Calculated properties

a dielectric-dependent hybrid with spin–orbit coupling run on interface of β-Ga2O3 with β-(AlxIn1−x)2O3 (x = 0.75) on β-Al0.5Ga1.5O3(001) finished: electron barrier from the first layer into the second = 0.784 eV, computed first layer's gap = 5.15 eV, computed second layer's gap = 6.14 eV
r2SCAN+rVV10 run on MgBr2(0001) (P-3m1)/ThO2(111) (Fm-3m) interface finished: work of separation = 0.357 J/m², shortest distance across = 3.50 Å, interface dipole = -0.429 eV
r2SCAN with HSE06 band edges run on HfIr/a-HfSiO4 interface (remark: a learned potential made the glass; doubtful) finished: hole barrier = 4.54 eV
r2SCAN+rVV10 with HSE06 band edges run on MoS2(0001) (P63/mmc) on RbI(100) (Fm-3m) finished: valence offset (film less substrate) = 0.277 eV, conduction offset (film less substrate) = -2.88 eV
r2SCAN+rVV10 run on RuAl(110) on a MgO(001) substrate (remark: this method failed a lab check: a work of adhesion's change between two substrates) finished: work of separation = 0.900 J/m², work of adhesion (at most twice the metal's surface energy) = 0.899 J/m², contact angle = 132 degrees
r2SCAN+rVV10 with HSE06 band edges run on P63/mmc WSe2(0001) on Pna21 CdP2(110) finished: valence offset (film less substrate) = -0.230 eV, conduction offset (film less substrate) = -0.932 eV
r²SCAN run on Pt3InSn (space group R-3m, rhombohedral) finished: shear modulus = 59 GPa, Young's modulus = 158 GPa
r²SCAN run on Ti4Mn2O (space group Fd-3m, cubic), non-spin-polarized finished: volume = 12.7 Å³/atom
r2SCAN with HSE06 band edges run on film of Sb on Cd2SeTe(110) (remark: this method failed a lab check: a barrier's change between two contacts on one III–V crystal; this method failed a lab check: a barrier's change between two nitrides or other such compounds on Si or Ge) finished: electron barrier = 0.119 eV, hole barrier = 0.978 eV
DD-r2SCANH with spin-orbit coupling run on spinel Mg2GeO4 finished: computed band gap = 7.06 eV [measured: Mg2GeO4 (spinel, Fd-3m): optical gap 5.1 eV (film, spectroscopic ellipsometry)]
r2SCAN+rVV10 with HSE06 band edges run on Pm-3m BaNbO3(100) on P21/c HfO2(111) (remark: this method failed a lab check: a barrier's change between two metals on one substrate) finished: electron barrier = 1.03 eV, hole barrier = 4.64 eV
r2SCAN+rVV10 run on Ru(0001) (P63/mmc)/Os(0001) (P63/mmc) interface finished: work of separation = 6.77 J/m², shortest distance across = 2.65 Å, contact potential = -0.375 eV
r2SCAN+rVV10 run on Sc6Al2O (space group Fm-3m), (110) surface finished: surface energy = 1.72 J/m2
r²SCAN run on PbSb2O6 (space group P-31m, trigonal) finished: density = 6.85 g/cm³, energy above competing phases = -82 meV/atom, cohesive energy = 4.32 eV/atom
dielectric-dependent PBE0 run on a-Al0.9Y0.1O1.5 deposited on 4H-SiC (remark: a learned potential made the glass) finished: computed insulator gap = 7.05 eV
r2SCAN+rVV10 run on Ag(100) (Fm-3m)/CrB(010) (Cmcm) interface finished: work of separation = 3.41 J/m², shortest distance across = 2.50 Å, contact potential = 0.0399 eV